First-principles data

formula, space group, case, theory, ionization energy [eV]
monoclinic ordered Cd₀.₂₅Zn₀.₇₅Se₀.₅Te₀.₅, Cm, "(010)-oriented surface, film thickness 4.2 Å", r²SCAN, 6.0
tetragonal SrSeO₄, I4₁/a, "(001)-oriented surface, film thickness 12.1 Å", HSE, 8.5
monoclinic ScIrO₄, P2₁/c, "(001)-oriented surface, film thickness 7.0 Å", r²SCAN, 5.8
monoclinic Nb₂Sn₃S₁₀, C2/m, "2D sheet, 2-layer stack", TASK, 5.8
Pb5CdSe6, C2/m, "(010) surface, 6.4 Å film", HSE, 4.5
tetragonal Ga₂AlNP₂, I4̄m2, "(100)-oriented surface, film thickness 5.5 Å", HISS, 5.9
rhombohedral LiNbO₂, R3m, "(112̄0)-oriented surface, film thickness 8.7 Å", HISS+SOC, 3.5
CsPbBiCl6, P312, "(11-20) surface, 7.3 Å film", PBEsol+D3(BJ), 6.7